Simulation summary

Q: What does r²SCAN+SOC give for Co₂VSe₄ in C2/m, monoclinic?
A: The magnetocrystalline anisotropy energy per unit volume is 0.071 MJ/m³, the magnetocrystalline anisotropy (MCA) is 0.018 meV per magnetic atom, the anisotropy field is 0.62 T, the κ (magnetic hardness) is 1.05 and the upper limit of the energy product is 16 kJ/m³.

Q: What does r²SCAN give for BaAgAuSn2 in I-4m2?
A: The Au-site V_zz is -2.29 ×10²¹ V/m², the electric field gradient asymmetry η at the gold nucleus is 0.00, the Au quadrupolar coupling constant C_Q (absolute value) is 30.3 MHz and the highest-frequency Au NQR line is 15.2 MHz.

Q: What does r²SCAN+rVV10 give for calcium(001) deposited on Sc-terminated scandium diboride (0001)?
A: The interlayer distance at the interface is 3.10 Å.

Q: What does r²SCAN+rVV10 give for R-3m NaErS2(0001) on P63mc ZnS(0001)A [4H polytype]?
A: The work of separation is 0.90 J m⁻², the shortest interfacial contact distance is 2.46 Å and the interfacial dipole energy is -3.05 eV.

Task: estimate the HSE06 result for a N substitutional on O next to a Sr substitutional on Zr in monoclinic zirconium dioxide (remark: N_O–Sr_Zr(+5) may not be converged).
Answer: spin magnetic moment in the +5 charge state 0 μ_B

Q: What does r²SCAN with HSE06 band edges give for a Si self-interstitial in chalcopyrite magnesium silicon phosphide (in the growth limit that most favours this defect) (remark: further charges may be stable)?
A: The defect formation energy ΔH_D,q (q = +4, E_F = E_V) is 0.64 eV and the defect formation energy ΔH_D,q (q = +3, E_F = E_V) is 1.18 eV.

Task: estimate the SCAN result for bcc lithium metal.
Answer: G (polycrystalline average) 4.08 GPa, Young's modulus (isotropic average) 11.1 GPa, Poisson coefficient ν in the isotropic approximation 0.360, elastic stiffness constant C11 13.9 GPa, elastic stiffness constant C12 12.9 GPa and elastic stiffness constant C13 12.9 GPa
Measurements on Li (Im-3m) find a shear modulus of 4.24 GPa (bcc, 298 K), a Young's modulus of 11.47 GPa (bcc, 83 K), a Poisson's ratio of 0.359 (bcc), a C11 of 13.42 GPa (bcc, single crystal, 298 K) and a C12 of 11.44 GPa (bcc, single crystal, 298 K).

Q: What does r²SCAN+rVV10 give for tetragonal lead titanate (100)/magnesium tetraboride (100)?
A: The interfacial dipole energy is -0.01 eV.

Task: estimate the r²SCAN+rVV10 with HSE06 band edges result for calcium zirconate (010) grown on bismuth oxyiodide (001) (remark: this method missed its lab check).
Answer: conduction band lineup (CaZrO₃ measured from BiOI) 4.29 eV

Task: estimate the r²SCAN+SOC result for Ga₂Cr₄O₉ in P3̄c1, trigonal.
Answer: magnetocrystalline anisotropy energy per unit volume -0.14 MJ/m³ and magnetocrystalline anisotropy (MCA) -0.032 meV per magnetic atom

Task: estimate the r²SCAN+rVV10 result for PdIrTe4 in P2/m.
Answer: Ir-site V_zz 9.55 ×10²¹ V/m² and electric field gradient asymmetry η at the iridium nucleus 0.17

Task: estimate the r²SCAN+rVV10 result for Y2PtSb in Amm2.
Answer: Pt-site V_zz -6.61 ×10²¹ V/m² and electric field gradient asymmetry η at the platinum nucleus 0.09